First-principles data

Calculations on an O atom (in C4H12NO3Si; bonded to H and O; donating an H bond to O) of the adsorbed product of the step O-SiH2(NEt2)* + O3 → O-SiH(NEt2)(OOOH)* (earlier: SiH2(NEt2)2 binds at O-H and loses NEt2 as HNEt2) on α-cristobalite SiO2(101) with 4.9 Q³ silanols/nm² (coverage 0.61 per nm²) with PBEsol ΔSCF on r²SCAN+rVV10 geometries (remark: not checked against measurements; the product may have lower forms; less sure, as electrons probably drifted into a level that the hole pulls down) yield a BE(O 1s) − BE(O 1s, O bonded to O in O3 gas) of -2.01 eV. With PBEsol ΔSCF on r²SCAN+rVV10 geometries, we obtain for an O atom (in HO2; bonded to H and O, and to Ga of the surface; donating an H bond to N) of reacted H2O2 (split into HO2 (on Ga) and H (on N)) on pristine GaN(10-10) (coverage 1.01 per nm²) (remark: not checked against measurements; other products may be lower; less sure, as electrons probably drifted into a level that the hole pulls down) an O 1s core-electron binding energy shift (ΔCEBE) from the O with bonded neighbours H and O in H2O2 vapour of -2.23 eV. Calculations on Sc on Ge's site in rutile GeO2 (P42/mnm) (charge -1, atom: O with 2 Ge at 1.84 Å and 1 Sc at 2.03 Å, 2.0 Å from the defect) with HSE06 ΔSCF on r²SCAN geometries (remark: such values missed their lab check) yield an O 1s core-electron binding energy shift (ΔCEBE) relative to the pristine lattice of -1.00 eV. With r²SCAN ΔSCF on HSE06 geometries, we obtain for an O atom (bonded to 3 Al at 1.78 to 1.93 Å; 2.3 Å from the defect's centre; 4.6 Å into the amorphous Al2O3 from the other interface) at an O vacancy (charge 0; 5.4 Å into the amorphous Al2O3 from the interface) in a stack of amorphous Al2O3 layer on beta-Ga2O3(-201) (remark: atoms' shifts narrowly missed their lab check; one small model of the interface; the glass has partly ordered; includes this model's interface dipole) a total O 1s core-level shift referenced to the mean line of defect-free β-Ga2O3 of -0.52 eV. Calculations on an O atom (of a hydroxyl; neighbours Zn at 2.06 Å (which has 4 O), Zn at 2.14 Å (5 O), Ga at 2.15 Å (5 O); H at 0.970 Å; 0.97 Å from the defect) at interstitial H (charge +1; as a hydroxyl; nearest metals Zn at 2.5 Å, Zn at 2.5 Å, Ga at 2.7 Å, Zn at 2.9 Å and Zn at 3.3 Å) in amorphous Ga-Zn oxide (Ga:Zn = 1:5) with LAK ΔSCF on r²SCAN geometries (remark: a learned potential made the glass; without the cell's charged background, about 0.2 eV higher per unit of positive charge) yield a XPS chemical shift ΔEb of the O 1s level relative to its mean in the defect-free film of 2.40 eV. Calculations on an O atom (bonded to 2 Si at 1.68 Å with an angle of 158°; 1.2 Å from the defect's centre; 0.5 Å into the Si0.75Ge0.25 from the Si0.75Ge0.25/SiO2 interface at the channel's upper face) at a Si vacancy (charge 0; 1.7 Å into the Si0.75Ge0.25 from the Si0.75Ge0.25/SiO2 interface at the channel's upper face) in a stack of HfO2/SiO2 on Si0.75Ge0.25(001) strained to Si with HSE06 ΔSCF (remark: atoms' shifts narrowly missed their lab check; one small model of the interface; the alloy is an ordered stand-in; atoms move off their sites; includes this model's interface dipole) yield an O 1s core-level shift (CLS) referenced to the mean binding energy within the a-SiO2 on the channel's upper side in the absence of the defect of -0.98 eV. With LAK ΔSCF on r²SCAN geometries, we obtain for an O atom (neighbours Ga at 1.86 Å (which has 4 O), Zn at 2.02 Å (3 O), Zn at 2.03 Å (5 O), Zn at 2.15 Å (4 O); 2.67 Å from the defect) at an O vacancy (charge 0; the missing O was bonded to 1 Ga and 3 Zn; nearest metals Zn at 1.5 Å, Ga at 1.7 Å, Zn at 2.2 Å, Zn at 2.2 Å and Zn at 3.3 Å) in a-GaZnO (Ga:Zn = 1:2) (remark: not checked against measurements; a learned potential made the glass) a XPS chemical shift ΔEb of the O 1s level relative to its mean in the defect-free film of -0.35 eV. With LAK ΔSCF on r²SCAN geometries, we obtain for an O atom (neighbours Ga at 1.75 Å (which has 4 O), Ga at 1.82 Å (3 O); 2.9 Å from the defect) at an O vacancy holding one H (charge -1; as H on metal; the missing O was bonded to 3 Ga; nearest metals Ga at 1.9 Å, Ga at 1.9 Å, Ga at 2.0 Å, Ga at 2.6 Å and Ga at 3.2 Å) in amorphous-phase Ga2O3 (remark: not checked against measurements; a learned potential made the glass; metals trap two of the electrons; without the cell's charged background, about 0.2 eV higher per unit of positive charge) a XPS chemical shift ΔEb of the O 1s level relative to its mean in the defect-free film of -0.84 eV. With HSE06 ΔSCF, we obtain for an O atom (bonded to 1 Si at 1.64 Å, 1 Hf at 2.21 Å and 1 Zr at 2.21 Å; 4.5 Å from the defect's centre; 0.9 Å into the amorphous Hf0.5Zr0.5O2 from the interface) at an O vacancy (charge 0; 3.1 Å into the amorphous SiO2 from the interface) in a stack of Hf0.5Zr0.5O2 on SiO2 (both amorphous) (remark: atoms' shifts narrowly missed their lab check; one small model of the interface) an oxygen 1s binding energy minus its average over the interior of the amorphous Hf0.5Zr0.5O2 lacking the defect of 0.90 eV. Calculations on an O atom (neighbours In at 2.17 Å (which has 4 O), In at 2.18 Å (5 O), In at 2.19 Å (6 O), In at 2.33 Å (6 O); 3.61 Å from the defect) at an O vacancy holding two H (charge 0; as two H on metals; the missing O was bonded to 2 In and 1 Zn; nearest metals Zn at 1.9 Å, In at 2.2 Å, In at 2.4 Å, Zn at 3.2 Å and In at 3.4 Å) in a-InZnO (In:Zn = 5:1) with HSE06 ΔSCF on r²SCAN geometries (remark: not checked against measurements; a learned potential made the glass; the structure isn't a minimum in HSE06) yield a XPS chemical shift ΔEb of the O 1s level relative to its mean in the defect-free film of 0.11 eV. With LAK ΔSCF on r²SCAN geometries, we obtain for an O atom (neighbours Zn at 1.95 Å (which has 4 O), Zn at 1.99 Å (4 O), Zn at 2.01 Å (4 O), Zn at 2.11 Å (4 O)) in a-InGaZnO (In:Ga:Zn = 1:3:6) (defect-free, quenched sample 6) (remark: not checked against measurements; a learned potential made the glass) a XPS chemical shift ΔEb of the O 1s level relative to its mean in the defect-free film of -0.11 eV. With LAK ΔSCF on r²SCAN geometries, we obtain for an O atom (neighbours Zn at 1.88 Å (which has 3 O), In at 2.18 Å (5 O), In at 2.29 Å (6 O), In at 2.36 Å (6 O); 2.85 Å from the defect) at an O vacancy (charge +2; the missing O was bonded to 2 In and 1 Zn; nearest metals In at 2.4 Å, Zn at 2.5 Å, In at 2.6 Å, In at 3.3 Å and In at 3.6 Å) in a-InGaZnO (In:Ga:Zn = 10:1:1) (remark: not checked against measurements; a learned potential made the glass; the structure isn't a minimum in HSE06; includes a lasting rearrangement of the glass; without the cell's charged background, about 0.2 eV higher per unit of positive charge) a XPS chemical shift ΔEb of the O 1s level relative to its mean in the defect-free film of 0.30 eV. Calculations on an O atom (bonded to 2 Hf at 1.90 to 1.99 Å with an angle of 116°; 3.6 Å from the defect's centre; 0.2 Å into the monoclinic HfO2 from the interface) at Y on Hf's site (charge -1; 0.9 Å into the monoclinic HfO2 from the interface) in a stack of monoclinic HfO2(001) film on an amorphous SiO2 substrate with r²SCAN ΔSCF on HSE06 geometries (remark: atoms' shifts narrowly missed their lab check; one small model of the interface) yield an O 1s core-level shift relative to the same atom in the defect-free structure of -0.52 eV. Calculations on an O atom (in OH; bonded to H, and to As of the surface; donating an H bond to O) of reacted H2O2 (split into OH (on As) and OH (on Ga)) on pristine In0.5Ga0.5As(110) (coverage 0.69 per nm²) with r²SCAN ΔSCF on r²SCAN+rVV10 geometries (remark: not checked against measurements; the alloy is an ordered stand-in; other products may be lower) yield an O 1s core-electron binding energy shift (ΔCEBE) from the O with bonded neighbours H and O in H2O2 vapour of -5.25 eV, an initial-state effect on the oxygen 1s binding-energy shift with respect to O bound to H and O in gas-phase H2O2 of -1.53 eV and an O 1s CLS final-state component relative to gas-phase H2O2 O bound to H and O of -3.72 eV. With HSE06 ΔSCF on r²SCAN geometries, we obtain for a F_O-Hf_Al pair in alpha-Al2O3 (R-3c) (charge 0, atom: O with 2 Al at 1.77 to 1.79 Å and 1 Hf at 2.05 Å, 2.0 Å from the defect) (remark: such values missed their lab check) an O 1s core-electron binding energy shift (ΔCEBE) relative to the pristine lattice of -1.12 eV. Calculations on an O atom (bonded to N of the surface) of reacted O3 (split into O (on N) and O2 (on Si)) on amorphous Si3N4 (F: 4.3 nm⁻², NH: 4.3 nm⁻²) (coverage 0.86 per nm²) with HSE06 ΔSCF on r²SCAN+rVV10 geometries (remark: not checked against measurements; one small patch, and a learned potential made the glass; the surface is metastable, as it has a lower form; other products may be lower; less sure, as electrons probably drifted into a level that the hole pulls down) yield a BE(O 1s) − BE(O 1s, O bonded to O in O3 gas) of -3.96 eV.